Calculated properties

r2SCAN meta-GGA run on Zr8Sn2C3N3 [P-3m1] finished: width of hyperbolic range = 0.00 eV, mean interband ε2 from 800 to 2500 nm = 38